When a (101)-oriented film of Fe8N (thickness ≈ 8 Å) is calculated with BLYP, the E_vac − EF is 4.5 eV.
We ran HISS on a sheet of Pb2CdO2I2 in C2/m (1 layer) and found that its ionisation energy is 6.5 eV.
When Ba2Sr3Ca4 in #12 is calculated with GGA-PBEsol, the calculated VBM–CBM gap is 0.0 eV.
When MAX-phase Ti2CGe is calculated with GGA-PBEsol, the D(E) averaged from about 0.4 eV below to about 0.4 eV above EF is 0.407 states/eV per atom.
When the (001) surface of EuGa in #12 (15.7 Å thick film) is calculated with GGA-PBEsol, the γ_surf is 0.8 J/m2.
When RbCaF3 in #127 is calculated with GGA-PBEsol, the bulk modulus B0 is 50 GPa. In the lab, RbCaF3 (cubic perovskite, Pm-3m) shows a bulk modulus of 50.33 GPa (298 K, adiabatic, from single-crystal elastic constants, ultrasonic pulse).
We ran GGA-PBEsol on Pb2SeO4F2 in #15 and found that its lowest zone-center optical phonon frequency (negative if imaginary) is 37.90 1/cm.
We ran GGA-PBEsol on Cs2MgSn in #63 and found that its me* is 0.45 m_e.